Calculations on CH₃C(O)NCH₂(a) → CH₃C(O)NCH(a) + H(a) on the Rh(111) facet with optB88-vdW//rev-vdW-DF2 (remark: not checked against measurements) yield a reaction energy with each species adsorbed separately of 0.19 eV. With RPBE on PBEsol geometries, we obtain for substitutional S on the Mo site at the 1/2⟨111⟩ screw dislocation in Mo (Im-3m, No. 229) (b = 1/2⟨111⟩, line direction ⟨111⟩, defect spacing of 8.1 Å along the line) (remark: the same calculation in r2SCAN missed its lab check in other metals) a segregation energy to the dislocation, sign chosen so that positive means attraction of 1.08 eV.